Crystal & Space group & Functional & Electronic permittivity by r2SCAN \\
\hline
HfCu$_{2}$Se$_{3}$ & C2/m & DFT (r2SCAN) & 9.62 \\
BaSnO2 & P21/c & DFT (r2SCAN) & 5.07 \\
CuYBaS$_{3}$ & Cmcm & DFT (r2SCAN) & 6.01 \\
gallium germanium telluride (GaGeTe) & R$\bar{3}$m & DFT (r2SCAN) & 10.28 \\